Computed values

[HISS] an interstitial O2 molecule in amorphous Ga2O3, at a site beside a void where it rests at charge 0 as a triplet O2 molecule, with O bonded to no metal, and O bonded to no metal (remark: a learned potential made the glass; not checked against measurements, and a related check on crystals missed; one site in one model): (0/-2) thermodynamic transition level below the conduction band edge = 1.49 eV, (0/-1) thermodynamic transition level below the conduction band edge = 0.77 eV, (-1/-2) thermodynamic transition level below the conduction band edge = 2.21 eV
[r²SCAN] N on O's site in amorphous In-Ga-Zn oxide (In:Ga:Zn = 2:1:3), at an O site originally bonded to Zn at 1.89 Å, In at 2.05 Å, In at 2.12 Å (remark: a learned potential made the glass; not checked against measurements, and a related check on crystals missed; a single hole may be bound too weakly; one site in one model): (+1/0) thermodynamic transition level below the conduction band edge = 0.40 eV, (0/-1) thermodynamic transition level below the conduction band edge = -0.28 eV, (+1/0) thermodynamic transition level above the valence band edge = 0.53 eV, (0/-1) thermodynamic transition level above the valence band edge = 1.21 eV
[HSE06] nitrogen substituting for oxygen in amorphous indium gallium zinc oxide (In:Ga:Zn = 2:1:1), where the host O had one 1.87 Å bond to Ga and two bonds to In of 2.10 and 2.25 Å (remark: a learned potential made the glass; not checked against measurements, and a related check on crystals missed; a single hole may be bound too weakly; one site in one model): (+1/0) thermodynamic transition level below the conduction band edge = 0.47 eV, (0/-1) thermodynamic transition level below the conduction band edge = 0.69 eV, (+1/0) thermodynamic transition level above the valence band edge = 1.87 eV, (0/-1) thermodynamic transition level above the valence band edge = 1.65 eV
[HISS] F_O in low-density a-InGaZnO₄ (5.53 g/cm³), O site originally coordinated by four In atoms at 2.13, 2.16, 2.22 and 2.34 Å (remark: a learned potential made the glass; not checked against measurements; one site in one model; the ion has left its site, so it's more like an interstitial near a neutral vacancy; includes a lasting rearrangement of the glass): (+1/-1) thermodynamic transition level below the conduction band edge = 0.16 eV
[HISS] O vacancy binding two H atoms in amorphous In-Ga-Zn-O (In:Ga:Zn = 1:4:1), site-averaged (remark: a learned potential made the glass; not checked against measurements): (+2/0) thermodynamic transition level below the conduction band edge = 0.21 eV, energy of the conduction band minimum relative to the (+2/0) transition level, after any downhill hop at each charge = 0.27 eV
[r²SCAN] N on O's site in amorphous In-Ga oxide (In:Ga = 1:2), at an O site originally bonded to Ga at 1.88 Å, Ga at 1.91 Å, Ga at 1.95 Å (remark: a learned potential made the glass; not checked against measurements, and a related check on crystals missed; a single hole may be bound too weakly; one site in one model): (+1/0) thermodynamic transition level below the conduction band edge = 0.99 eV, (0/-1) thermodynamic transition level below the conduction band edge = 0.80 eV, (+1/0) thermodynamic transition level above the valence band edge = 0.88 eV, (0/-1) thermodynamic transition level above the valence band edge = 1.08 eV
[HSE06] N on O's site in amorphous In-Ga oxide (In:Ga = 2:1), at an O site originally bonded to Ga at 1.85 Å, Ga at 1.87 Å, In at 2.30 Å (remark: a learned potential made the glass; not checked against measurements, and a related check on crystals missed; the RPA puts such levels lower in energy; one site in one model; may include the glass's own relaxation): (+1/-1) thermodynamic transition level below the conduction band edge = 0.48 eV
[HISS] self-trapped-hole peroxide state (q = +2) in a-In-Ga-Zn-O with In:Ga:Zn = 3:1:1, on atoms within a few Å of an O site at the top of the valence band, originally bonded to Zn at 1.98 Å, Ga at 2.01 Å, In at 2.14 Å, In at 2.27 Å (remark: a learned potential made the glass; not checked against measurements, and a related check on crystals missed; one site in one model): (+2/0) thermodynamic transition level below the conduction band edge = 1.78 eV, (+2/0) thermodynamic transition level above the valence band edge = 1.23 eV
[HISS] an interstitial O2 molecule in amorphous In-Ga-Zn oxide (In:Ga:Zn = 2:1:2), at a site beside a void where it rests at charge 0 as a triplet O2 molecule, with O bonded to Zn at 2.36 Å, and O bonded to no metal (remark: a learned potential made the glass; not checked against measurements, and a related check on crystals missed; one site in one model): (0/-2) thermodynamic transition level below the conduction band edge = 0.72 eV, (0/-1) thermodynamic transition level below the conduction band edge = 0.78 eV, (-1/-2) thermodynamic transition level below the conduction band edge = 0.67 eV
[HSE06] (O₂)_i in amorphous In–Ga–Zn–O (In:Ga:Zn = 3:1:2), average over sites adjacent to voids (remark: a learned potential made the glass; not checked against measurements, and a related check on crystals missed): (0/-2) thermodynamic transition level below the conduction band edge = 0.46 eV, (0/-1) thermodynamic transition level below the conduction band edge = 0.52 eV, (-1/-2) thermodynamic transition level below the conduction band edge = 0.32 eV
[HSE06] substitutional N on the O site in amorphous In-Zn-O (In:Zn = 2:1), O site, d(In–O) = 2.04, 2.05, 2.11 Å in the defect-free cell (remark: a learned potential made the glass; not checked against measurements, and a related check on crystals missed; a single hole may be bound too weakly; one site in one model): (0/-1) thermodynamic transition level below the conduction band edge = 0.47 eV, (0/-1) thermodynamic transition level above the valence band edge = 1.42 eV
[HSE06 (relaxed in HSE06)] nitrogen substituting for oxygen in amorphous indium gallium zinc oxide (In:Ga:Zn = 1:1:2), site-averaged (remark: a learned potential made the glass; not checked against measurements, and a related check on crystals missed): (+1/0) thermodynamic transition level below the conduction band edge = 1.10 eV, (0/-1) thermodynamic transition level below the conduction band edge = 1.06 eV, (+1/-1) thermodynamic transition level above the valence band edge = 1.48 eV, (+1/0) thermodynamic transition level above the valence band edge = 1.45 eV, (0/-1) thermodynamic transition level above the valence band edge = 1.49 eV